Simulation summary

1. Cd8Be3O11 [Cc]: DFT-r2SCAN net magnetization 0.00 μ_B/atom
2. Cs₂MgCl₄ [#139]: DFT-r2SCAN net magnetization 0.00 μ_B/atom
3. RbSrRu3RhAs4 [Pmm2]: DFT-r2SCAN mean surface energy of the equilibrium morphology 0.72 J m-2, surface area fraction of the dominant form on the equilibrium crystal shape 55 %, flatness of the equilibrium crystal shape 3.16, Wulff shape elongation 1, ECS sphericity 0.76, E_form (5 nm NP) -0.541 eV/atom
4. NaLiSb₂Se₄ [#74], (112) surface plane: r²SCAN+rVV10 γ_surf 0.39 J m-2
5. Cm₂MoO₆ [#15]: r²SCAN+U ρ 9.17 g/cm3, energy relative to the most stable decomposition products -54 meV/atom
6. Sr₁₀(AsO₄)₆(O₂) [#174]: r²SCAN+rVV10 ρ 4.51 g/cm3, energy relative to the most stable decomposition products 20 meV/atom, E_coh per atom 5.20 eV/atom
7. RbNaIn₂O₄ [#166]: DFT-HSE06 theoretical band-gap energy 3.65 eV
8. Li2CdSnSe4 [I-42m]: DFT-HSE06 theoretical band-gap energy 2.21 eV [observed: Li2CdSnSe4 (orthorhombic): band gap 2.2 eV]
9. V₂O₅·3H₂O [#1]: r²SCAN+rVV10 shear elastic modulus 18 GPa, Young modulus 47 GPa
10. GdHS [#187]: DFT-r2SCAN net magnetization 0.00 μ_B/atom
11. Zr2NbSi2 [P4/mbm]: DFT-r2SCAN compression modulus 159 GPa
12. Cu(NO3)2 [Cmc21]: r²SCAN+U theoretical minimum vertical gap between the valence and conduction bands 2.08 eV